When Ba4Te3Se in Cmmm is calculated with r²SCAN+rVV10, the average on-site force constant of Ba is 61 N/m, the average on-site force constant of Te is 59 N/m and the average on-site force constant of Se is 45 N/m.
We ran r²SCAN+rVV10 on MgSb2F12 in P-1 and found that its average on-site force constant of Mg is 173 N/m, its average on-site force constant of Sb is 809 N/m and its average on-site force constant of F is 172 N/m.
We ran r²SCAN on ZrNb3O6 in R-3 and found that its average on-site force constant of Zr is 350 N/m, its average on-site force constant of Nb is 399 N/m and its average on-site force constant of O is 203 N/m.
We ran r²SCAN+rVV10 on K2Sn2Se5 in C2/c and found that its average on-site force constant of K is 26 N/m, its average on-site force constant of Sn is 171 N/m and its average on-site force constant of Se is 95 N/m.
We ran r²SCAN+U on FeV3O8 in Cm and found that its average on-site force constant of Fe is 261 N/m, its average on-site force constant of V is 445 N/m and its average on-site force constant of O is 225 N/m.
When K2Zn(NH2)4 in P-1 is calculated with r²SCAN, the average on-site force constant of K is 41 N/m, the average on-site force constant of Zn is 167 N/m, the average on-site force constant of N is 525 N/m and the average on-site force constant of H is 251 N/m.
When Pb(SCN)2 in C2/c is calculated with r²SCAN+rVV10, the average on-site force constant of Pb is 56 N/m, the average on-site force constant of C is 735 N/m, the average on-site force constant of N is 563 N/m and the average on-site force constant of S is 225 N/m.
When LuTa3O9 in Pnma is calculated with r²SCAN, the average on-site force constant of Lu is 180 N/m, the average on-site force constant of Ta is 506 N/m and the average on-site force constant of O is 246 N/m.
When Sr7Zr(BO3)6 in R-3 is calculated with r²SCAN, the average on-site force constant of Sr is 111 N/m, the average on-site force constant of Zr is 410 N/m, the average on-site force constant of B is 619 N/m and the average on-site force constant of O is 299 N/m.
When Na2Cu2ZrS4 in C2/m is calculated with r²SCAN, the average on-site force constant of Na is 26 N/m, the average on-site force constant of Cu is 67 N/m, the average on-site force constant of Zr is 138 N/m and the average on-site force constant of S is 118 N/m.
When KLiSi2O5 in P21 is calculated with r²SCAN, the average on-site force constant of K is 30 N/m, the average on-site force constant of Li is 88 N/m, the average on-site force constant of Si is 767 N/m and the average on-site force constant of O is 348 N/m.
When Li8CeO6 in R-3 is calculated with r²SCAN, the average on-site force constant of Li is 82 N/m, the average on-site force constant of Ce is 353 N/m and the average on-site force constant of O is 143 N/m.